First-principles data

| compound | system | method | remark | result |
|---|---|---|---|---|
| gaseous Ni(CO)2(PH3)⁻ | doublet, anion of: dicarbonyl(phosphine)nickel | ωB97X-D3(BJ) | - | zero-point vibrational energy (ZPVE) 1.150 eV |
| gaseous CrOCl3⁺ | singlet, cation of: trichlorooxochromium | ωB97X-D3(BJ) | - | zero-point vibrational energy (ZPVE) 0.249 eV; smallest harmonic wavenumber 159 cm⁻¹; highest normal-mode frequency (harmonic) 1236 cm⁻¹ |
| gaseous TiOCl2 | name: dichlorooxotitanium | ωB97X-D3(BJ) | - | zero-point vibrational energy (ZPVE) 0.153 eV |
| gaseous FCN | name: cyanogen fluoride | ωB97X-D3(BJ) | - | zero-point vibrational energy (ZPVE) 0.283 eV |
| gaseous SbH2Cl⁻ | doublet, anion of: chlorodihydridoantimony | ωB97X-D3(BJ) | - | zero-point vibrational energy (ZPVE) 0.344 eV |
| gaseous Al(PH3)⁻ | triplet, anion of: (phosphine)aluminium | ωB97X-D3(BJ) | - | zero-point vibrational energy (ZPVE) 0.670 eV; smallest harmonic wavenumber 257 cm⁻¹; highest normal-mode frequency (harmonic) 2295 cm⁻¹ |
| gaseous SnCl2(OiPr)⁺ | singlet, cation of: dichloro(isopropoxo)tin | ωB97X-D3(BJ) | the ion is at best metastable | zero-point vibrational energy (ZPVE) 2.755 eV |
| gaseous NiCl2(NMe3) | name: dichloro(trimethylamine)nickel | ωB97X-D3(BJ) | - | zero-point vibrational energy (ZPVE) 3.450 eV |